Simulation summary

Crystal & Symmetry & System & Theory & min. optical phonon freq. at Γ (imag. as negative) [cm⁻¹] \\
\hline
Ga$_3$InSe$_2$Te$_2$ & P3m1 & -2% uniaxial strain along [0001] & PBE+D3(BJ) & 23.50 \\
2H-CuAlO2 & P63/mmc & - & PET-MAD-S 1.6 (machine-learned potential) & 84.34 \\